Calculated properties

At the HSE06 hybrid DFT level, Al on Hf's site next to W on Hf's site in monoclinic HfO2 in P21/c (charge -1, spin 1, about C1 symmetry, nucleus: Hf with 7 O at 2.03 to 2.26 Å, 3.57 Å from the atom with the most spin) (remark: hardly checked against measurements for such a metal; the isotropic part lacks core polarization) shows an isotropic ¹⁷⁷Hf hyperfine coupling a of 5.40 MHz and an axial ¹⁷⁷Hf hyperfine coupling b (A∥ = a + 2b) of 0.28 MHz.